* Ta in place of Hf paired with N in place of O at the 180° domain wall on (100) in polar orthorhombic (Pca21) HfO2, with the tetragonal pattern reversed and the polar layers in register, charge 0, defect at (0, 0, 0) and (0.25, -0.25, 0.25) of the non-polar parent's cell, 3-fold O site, one defect per 51 Å² of wall, wall moving with oxygen crossing the cation plane: HSE06 on r2SCAN+rVV10 geometries (remark: not checked against measurements; the wall slides freely from some places) overall migration barrier of the domain wall past the defect in the easier direction 0.287 eV, overall activation energy for the domain wall to cross the defect, harder direction 0.358 eV
* polar orthorhombic Pca2₁ HfO2 with Si on an Hf site paired with a vacant O site at the 180° domain wall on (010), tetragonal mode preserved across the wall, polar layers in registry, charge state 0, defect pair at (0, 0, 0) and (0.25, -0.25, 0.25) in the nonpolar parent cell, 3-fold coordinated O site, one pair per 53 Å² of wall, wall motion with O remaining inside its cation tetrahedron: r2SCAN+rVV10 (remark: not checked against measurements; the defect partly reverses its neighbours; the wall slides freely from some places; only estimated from the clean wall's barrier) overall migration barrier of the domain wall past the defect in the easier direction 1.243 eV, overall activation energy for the domain wall to cross the defect, harder direction 1.536 eV
* N-on-O substitution at the (101) wall between head-to-tail 90° domains in tetragonal PbTiO3, charge state -1, defect at fractional coordinates (0.5, 0.5, 0) of the nonpolar parent cell, one defect per 89 Å² of domain wall: PBEsol on r2SCAN+rVV10 geometries (remark: not checked against measurements; the periodic cell distorts the wall's potential step; uncorrected for its images' field, which can attract the wall; a lower bound) overall migration barrier of the domain wall past the defect in the easier direction 0.101 eV, overall activation energy for the domain wall to cross the defect, harder direction 0.102 eV